IrSi (space group Pnma), Pd migration by the vacancy mechanism, on Si's site, paired with a vacancy of Si, axes b < a < c, rich limits set by the pure elements or spontaneous vacancies, ignoring other compounds by PBEsol on r2SCAN geometries (remark: the same calculation in r2SCAN missed its lab check; an upper bound; diffusion in real samples may be far faster) => activation energy of diffusion with equilibrium vacancies (Ir-rich) 2.60 eV, activation energy of diffusion with equilibrium vacancies (Si-rich) 4.05 eV
Ni2Al3 (space group P-3m1), Cr migration by the vacancy mechanism, on Ni's site, paired with a vacancy of Ni, rich limits set by the pure elements or spontaneous vacancies, ignoring other compounds by optB86b-vdW on r2SCAN geometries (remark: the same calculation in r2SCAN missed its lab check; an upper bound; diffusion in real samples may be far faster) => activation energy of diffusion with equilibrium vacancies (Ni-rich) 3.97 eV, activation energy of diffusion with equilibrium vacancies (Al-rich) 2.43 eV
RuTi (space group #221), rhodium diffusion by exchange with a vacancy, on Ru's site, paired with a vacancy of Ru, rich limits set by the pure elements or spontaneous vacancies, ignoring other compounds by RPBE on r2SCAN geometries (remark: the same calculation in r2SCAN missed its lab check; an upper bound; diffusion in real samples may be far faster) => activation energy of diffusion with equilibrium vacancies (Ru-rich) 6.34 eV, activation energy of diffusion with equilibrium vacancies (Ti-rich) 4.86 eV
Rh (space group Fm-3m), K migration by the vacancy mechanism, on Rh's site, paired with a vacancy of Rh by RPBE on r2SCAN geometries (remark: the same calculation in r2SCAN missed its lab check on differences between solutes) => activation energy of diffusion with equilibrium vacancies 2.65 eV, activation energy of diffusion at a fixed vacancy concentration 0.89 eV